DFT results

r2SCAN meta-GGA run on InGa2B2As5 (R3m), at 1.5 GPa finished: change in volume = -1.789 %
r2SCAN meta-GGA run on Cs₅CuO₂Te (#123), at 0.5 GPa finished: change in volume = -2.379 %
r2SCAN meta-GGA run on Sn₂GeSTe₂ (#156), at 8 GPa finished: change in volume = -14.84 %
r2SCAN meta-GGA run on AlB₂P₃ (#156), at 4 GPa finished: change in volume = -2.983 %
DFT (PBEsol) run on SrCu2O3 (Cmmm), at 5 GPa finished: change in volume = -5.093 %
r2SCAN meta-GGA run on Cr₂Mn₃Al (#123), at 20 GPa finished: change in volume = -6.644 %
r2SCAN meta-GGA run on NaLuO₂ (#194), at 2 GPa finished: change in volume = -2.000 %
r2SCAN meta-GGA run on Sr₂AlO₃H (#107), at 6 GPa finished: change in volume = -5.047 %